Simulation summary

crystal; theory; remark; result
tetragonal HfO2(101)/hexagonal Co(0001); r²SCAN+rVV10; "an idealized interface; this method failed its lab check"; "inverse interface capacitance with frozen ions -0.6 m²/F; added equivalent oxide thickness with frozen ions -0.2 Å"
a-ZrO2/InP heterojunction; r²SCAN with hybrid band edges; "a learned potential made the glass; this method failed its lab check"; "electron barrier 2.071 eV; hole barrier 2.048 eV"
WC/BeTe(110) Schottky junction; r²SCAN with HSE06 band edges; "this method failed a lab check: a barrier's change between two contacts on one III–V crystal; this method failed a lab check: a barrier's change between two nitrides or other such compounds on Si or Ge"; "electron barrier 1.65 eV; hole barrier 0.76 eV"
cubic LaAlO3(110)/TiN(100); r²SCAN+rVV10; "an idealized interface; this method failed its lab check"; "inverse interface capacitance with frozen ions 0.2 m²/F; added equivalent oxide thickness with frozen ions 0.1 Å"
TiSi(110)/La2SiO5(10-1); r²SCAN+rVV10; this method failed a lab check: work of separation; work of separation 1.38 J/m²
C2/c Pd5B2(100) on Cmcm MgTi2O5(001); r²SCAN+rVV10 with HSE06 band edges; this method failed a lab check: a barrier's change between two metals on one substrate; "electron barrier 1.07 eV; hole barrier 3.38 eV"
TiAl(101) in contact with rutile-type SnO2(101); r²SCAN+rVV10; "the interface didn't stay intact; this method failed its lab check"; "work of separation 4.77 J/m²; work of adhesion (at most twice the metal's surface energy) 4.09 J/m²; contact angle 0 degrees"
CdZnTe2(100) [zincblende (110)]/InSb(110); r²SCAN+rVV10 with HSE06 band edges; not checked against measurements; "valence offset (film less substrate) -0.68 eV; conduction offset (film less substrate) 0.76 eV"
P-6m2 WN(10-12) on Imma SiB3(100); r²SCAN+rVV10 with HSE06 band edges; this method failed a lab check: a barrier's change between two metals on one substrate; "electron barrier 0.77 eV; hole barrier 1.42 eV"
MgGeN2(010)/CaP(10-10); r²SCAN+rVV10; -; "work of separation 1.63 J/m²; shortest distance across 1.69 Å; interface dipole 1.45 eV"
Pm-3m ScPt3(111) on P-3m1 SrMg2N2(0001); r²SCAN+rVV10; this method failed a lab check: work of separation; work of separation 1.69 J/m²
Immm Nb3B4(001) on Pnma CaSc2O4(001); r²SCAN+rVV10; -; "shortest distance across 2.13 Å; interface dipole 1.57 eV"